First-principles data

compound & symmetry & system & method & remark & result \\
\hline
Si dangling bond backed by two Si and one Ge near the interface of the HfO$_{2}$/SiO$_{2}$ stack on Si$_{0.75}$Ge$_{0.25}$(001) strained to Si & - & 0.5 Å into the Si$_{0.75}$Ge$_{0.25}$ from interface 1, its upper (001) face against SiO$_{2}$ & r2SCAN meta-GGA & one site in one model; shallow levels aren't counted & stable defect charge at E$_{F}$ − E$_{V}$ = 0, with E$_{V}$ that of Si$_{0.75}$Ge$_{0.25}$ 0.00 e; stable charge state at the CBM of Si$_{0.75}$Ge$_{0.25}$ -1 e \\
isomerization of the cyclic adsorbate cyclo[CCHCHCHCH]* to ring-opened CHCHCHCHC* on Ru(10$\bar{1}$5) & - & - & harmonic transition-state theory on r2SCAN+rVV10//rev-vdW-DF2 & the same calculation in rev-vdW-DF2 missed its lab check on barriers & log10 of the forward rate constant in s⁻¹ at 200 °C 5.0; log10 of the forward rate constant in s⁻¹ at 300 °C 6.3; log10 of the forward rate constant in s⁻¹ at 400 °C 7.3; log10 k$_{b}$(300 °C) in s⁻¹, backward reaction 4.2 \\
amorphous In-Ga-Zn-O (In:Ga:Zn = 5:1:3) & - & O atom (neighbours Zn at 1.98 Å (which has 4 O), In at 2.18 Å (5 O), In at 2.23 Å (6 O), In at 2.29 Å (5 O); 2.73 Å from the defect) at an O vacancy holding one H (charge 0; as H on metal; the missing O was bonded to 2 In, 1 Ga and 1 Zn; nearest metals In at 2.0 Å, In at 2.0 Å, In at 2.6 Å, In at 3.3 Å and Ga at 3.5 Å) & r2SCAN meta-GGA & a learned potential made the glass; the structure isn't a minimum in HSE06; it may ionize in a larger cell; this form is never the stable one in HSE06 & local s spin magnetization inside the PAW sphere 0.011 electrons; p-projected spin density integrated over the atomic PAW sphere 0.050 electrons \\
gas-phase dissociation NEt → C2H5 + N & - & parent molecule: ethylnitrene & r2SCAN-D4//ωB97X-D3(BJ) & not checked against measurements & bond dissociation energy (BDE) at 0 K 3.08 eV \\
Zn$_{12}$Lu & I4/mmm, No. 139 & r²SCAN geometry & HSE06 hybrid DFT & - & a-axis ρ₀λ figure of merit in the constant-mean-free-path approximation 20.0 ×10⁻¹⁶ Ω m²; (ρ₀λ)_c, constant mean free path 10.9 ×10⁻¹⁶ Ω m²; product of bulk resistivity and electron mean free path ρ$_{0λ}$ (constant λ, conductivity averaged over directions) 15.6 ×10⁻¹⁶ Ω m² \\
clean RuAl(110) & - & O atom (in C3H9OSi; bonded to Si, and to 2 Al and Ru of the surface) of reacted SiMe3(OMe) (split into C3H9OSi (on Al and Ru) and CH3 (on Al and Ru)), at a coverage of 1.00/nm² & r2SCAN ΔSCF on r2SCAN+rVV10 geometries & not checked against measurements; other products may be lower & core-level O 1s binding-energy shift (relative to O bonded to C and Si in gaseous SiMe3(OMe), after adding the adsorbate-free surface's work function) -1.51 eV; initial-state part of the O 1s shift (relative to O bonded to C and Si in gaseous SiMe3(OMe), after adding the adsorbate-free surface's work function) 1.93 eV; final-state (screening) part of the O 1s shift (relative to O bonded to C and Si in gaseous SiMe3(OMe), after adding the adsorbate-free surface's work function) -3.44 eV \\
Cl on O's site in amorphous InGaZnO4 of low density (5.53 g/cm³) & - & mean over sites & HSE06 (relaxed in HSE06) & a learned potential made the glass; not checked against measurements; the sites that gave a value needn't be typical & reaction energy for filling the oxygen vacancy with ½Cl$_{2}$ (charge state 0 → +1, Fermi level at the CBM, negative if favorable) -1.58 eV; reaction energy for filling the oxygen vacancy with ½Cl$_{2}$ (charge state +2 → +1, Fermi level at the CBM, negative if favorable) -1.88 eV \\
amorphous In-Ga-Zn oxide (In:Ga:Zn = 2:2:1) & - & Zn atom (bonded to 4 O; to 3 O without the defect; 2.43 Å from the defect) at interstitial H (charge +1; as a hydroxyl; nearest metals Zn at 2.4 Å, Zn at 2.4 Å, In at 2.7 Å, In at 3.4 Å and Ga at 3.5 Å) & HSE06 on r2SCAN geometries & such values missed their lab check; a learned potential made the glass & C_Q(⁶⁷Zn) -29.7 MHz \\
gaseous TaClBr4 & - & name: tetrabromochlorotantalum & ωB97M-V//ωB97X-D3(BJ) & - & contribution of tantalum 5d atomic orbitals to the molecular orbital holding the excess electron in the relaxed anion 68 %; contribution of bromine 4p atomic orbitals to the molecular orbital holding the excess electron in the relaxed anion 26 %; excess-electron MO fraction outside the free atoms' occupied AO shells (optimized anion) 6 %; RMS radius of the excess-electron orbital in the relaxed anion 1.8 angstrom \\
non-crystalline Ga$_{2}$O$_{3}$ & - & O atom (neighbours Ga at 1.87 Å (which has 4 O), Ga at 1.88 Å (4 O), Ga at 1.92 Å (4 O); 3.11 Å from the defect) at an O vacancy holding one H (charge +1; as H on metal; the missing O was bonded to 3 Ga; nearest metals Ga at 1.9 Å, Ga at 2.2 Å, Ga at 2.3 Å, Ga at 3.3 Å and Ga at 3.7 Å) & HSE06 ΔSCF on r2SCAN geometries & not checked against measurements; a learned potential made the glass; without the cell's charged background, about 0.2 eV higher per unit of positive charge & O 1s BE shift vs. mean O BE of the defect-free film 0.79 eV \\
Si0.5Ge0.5(100)-(2×1), with one H on each dimer atom, then modified (H replaced by F: 3.3 per nm²) & - & recoil ejection of SiF from the surface, kick along the outward normal to the group SiF as a whole, which has 3 Si-Ge bonds to the surface and whose Si lies 1.52 Å below the highest atom, 1.22 nm² cell at 0 K & r2SCAN meta-GGA & not checked against measurements & ΔE for removal of neutral SiF to infinity (all atoms frozen) 5.85 eV \\
SiI$_{3}$(ads) → SiI$_{2}$(ads) + I(ads) on Si-terminated C54-phase TiSi$_{2}$(111) & - & - & optB88-vdW//rev-vdW-DF2 & not checked against measurements & reaction energy for separately adsorbed reactants and products -0.17 eV \\
the gas-phase dissociative ionization e⁻ + SiF2(OSiMe3) → SiF(OSiMe3)⁺ + F + 2 e⁻ & - & - & B2GP-PLYP-D3(BJ)//ωB97X-D3(BJ) & not checked against measurements & 0 K thermochemical limit for the reaction 13.54 eV \\
a-MoO$_{3}$ surface (4.1 OH nm⁻²) representing the native oxide of molybdenum & - & inhibitor layer of butylphosphonic acid (bound by BuPO3H2 + OH* → PC4H10O3* + H2O), surface cell area 1.46 nm² & r2SCAN+rVV10 & this method missed its lab check on layers' densities and losses; one patch of a glass that a learned potential made; sensitive to the site; some protons have moved & saturation coverage θ$_{sat}$ (filled until no sites remain or further molecules gain over 0.5 eV less than the first) 3.4 molecules per nm² \\
TaCl$_{5}$ on clean Ir(111) & - & non-dissociative adsorption, θ = 0.98 nm⁻² & vdW-DF2 & the same calculation in r2SCAN+rVV10 missed its lab check & energy of adsorption, negative when adsorption is favorable -0.99 eV \\
SiH$_{3}$ on clean CoSi$_{2}$(111) with a Si-Co-Si trilayer termination & - & non-dissociative adsorption, θ = 0.91 nm⁻² & rev-vdW-DF2 & not checked against measurements & energy of adsorption, negative when adsorption is favorable -2.54 eV \\
amorphous In-Ga-Zn-O (In:Ga:Zn = 10:1:1) & - & O atom (bonded to 4 In; 3.11 Å from the defect) at an O vacancy holding one H (charge +1; as H on metal; the missing O was bonded to 4 In; nearest metals In at 2.0 Å, In at 2.3 Å, In at 2.6 Å, In at 2.7 Å and Ga at 3.4 Å) & r2SCAN meta-GGA & such values missed their lab check; a learned potential made the glass & nuclear quadrupole coupling constant C_Q of ¹⁷O 3.41 MHz; quadrupole asymmetry parameter η 0.85 \\
gas-phase reaction HfCp2Cl2 → HfCpCl2 + Cp & - & - & optB88-vdW//PBE0-D3(BJ) & not checked against measurements & molar enthalpy of reaction at 298 K 362.1 kJ/mol \\
zinc-blende aluminum phosphide & F$\bar{4}$3m, No. 216 & - & HSE06 hybrid DFT & - & d_Al–P (4 nearest P) 2.37 angstrom; k$_{stretch}$(Al–P) for the 4 nearest P atoms 6.5 eV/Å² \\
free-standing wurtzite (P6_3mc) ZnO(11$\bar{2}$0) slab with 10 cation layers & - & 4 H$_{2}$O adsorbed on each surface per 29 Å² cell & one-shot HSE06 on r2SCAN+rVV10 orbitals and geometries & not checked against measurements; some molecules are loosely bound and turn easily; sensitive to the arrangement of H; the k-mesh can miss a band edge & IP (average of both sides) 7.51 eV; E$_{ea}$ averaged over the two sides 4.54 eV; calculated energy gap (counting any surface states) 3.0 eV \\
HF-mediated Ge–O bond scission in the GeO$_{2}$ model cluster GeF$_{3}$-OGe(OH)$_{3}$ in water & - & 3 extra explicit H2O, [etchant] = 1 M, associative pathway & r2SCAN-D4/SMD//B3LYP-D4 & this method missed its lab check & complexation free energy at 25 °C (reactant complex minus separated reactants) 12.2 kJ/mol; free-energy difference at 25 °C (first intermediate, an adduct, minus separated reactants) -50.2 kJ/mol; ΔG of TS2 vs. separated reactants (Ge–O formation, 25 °C) -33.9 kJ/mol; ΔG(IM2) relative to isolated reactants (adduct, T = 25 °C) -55.3 kJ/mol; free energy of adduct intermediate IM3 with respect to the isolated reactants at 25 °C -61.4 kJ/mol; G(INT4, adduct) − G(separated reactants) at 25 °C -49.5 kJ/mol \\
Zr(NMe2)4 adsorbed on hydroxylated monoclinic HfO2(-111), with 2.3 terminal OH and 2.3 bridging OH per nm² & - & coverage 0.76 per nm², reacted: split into ZrC6H18N3 (on Hf and O) and C2H7N (with H from the surface, unbound), 1 Zr-N bond opened & RPBE-D3//r2SCAN+rVV10 & not checked against measurements; other products may be lower & E$_{ads}$ for reactive adsorption from the gas phase (negative if exothermic) -3.46 eV \\
the gas-phase dissociation WHCl3 → WCl3 + H & - & - & B2GP-PLYP-D3(BJ)//ωB97X-D3(BJ) & not checked against measurements & bond dissociation energy (BDE) at 0 K 2.80 eV \\
borophosphosilicate glass with three B and two P to 14 Si (modelled as Si28B6P4O75) & - & one CH4 molecule, at one cell's bottleneck, centred 2.88 Å from the nearest atom of the undisturbed glass, closest contact H to O 2.45 Å, at the transition state & r2SCAN+rVV10 & the glass is a bond-switching model; bonds of the glass change; the gas only turns or shifts at the saddle; counted from a lower form of the glass & 13th highest guest harmonic frequency in the frozen-host approximation 160 1/cm; 14th highest guest harmonic frequency in the frozen-host approximation 130 1/cm \\